{"compound": "Sb4Se3", "space_group": "R-3m", "method": "GGA-PBE", "total magnetic moment per atom [μB per atom]": 0.00}
{"compound": "Bi2TcO5", "space_group": "C2/m", "method": "HSE06", "total magnetic moment per atom [μB per atom]": 0.00}